First-principles data

BaFeIrO$_{6}$ (space group P312), pressurized to 1.5 GPa / hybrid DFT (HSE06) (remark: doubtful) / largest local spin magnetic moment μ$_{spin}$: 2.724 μB
Cu$_{4}$NiSn (space group C2) / DFT (PBEsol) / DOS near E$_{F}$ (about ±0.2 eV): 0.397 states/eV per atom
LiLa$_{2}$CuO$_{2}$S$_{2}$ (space group P$\bar{4}$m2) / DFT (PBEsol) / cell volume per atom: 16 Å³ per atom
Ru$_{3}$Cu (space group Pmm2) / DFT (PBEsol) / softest optical mode frequency at q = 0 (negative if unstable): 129.9 cm-1
chlorotrifluoromethane (space group Cmc2$_{1}$), pressurized to 4 GPa / PBEsol+D3(BJ) (remark: without LO-TO splitting) / highest optical phonon frequency at Γ: 1143 cm-1
iodine (space group I4/mmm) / GW (G0W0 from PBEsol) / calculated energy band gap: 0.0 eV; vs experimental value: I (Cmce): band gap = 1.35 eV (electrical and photoconductivity measurements)
MoCoPt2 (space group Pmm2), spins up-down-up-down / DFT (PBEsol) / total magnetic moment per atom: 0.0 μB/atom
UNiSn$_{2}$ (space group P4/nmm) / DFT (r2SCAN) (remark: not the ground state) / total magnetic moment per atom: 0.6 μB/atom
BaMg$_{2}$Au$_{2}$ (space group I4/mmm), +1.5% axial strain in the [001] direction / HSE03 / calculated energy band gap: 0.0 eV
Ca$_{2}$CoNi$_{3}$ (space group C2/m), in the Ca$_{2}$CoPt$_{3}$ lattice / DFT (LDA) / DOS near E$_{F}$ (about ±0.4 eV): 1.246 states/eV per atom / largest local spin magnetic moment μ$_{spin}$: 1.327 μB
MoPt$_{7}$ (space group I4/mmm) / DFT (PBEsol) / DOS near E$_{F}$ (about ±0.2 eV): 1.197 states/eV per atom
PdCuAuIn (space group Pmmm) / vdW-DF2 / cell volume per atom: 19 Å³ per atom